Computed values

BiLi$_{6}$P (P$\bar{6}$m2, #187), +0.75% (0001) biaxial strain | PBE (remark: without LO-TO splitting) | highest Γ-point phonon frequency: 469 cm^-1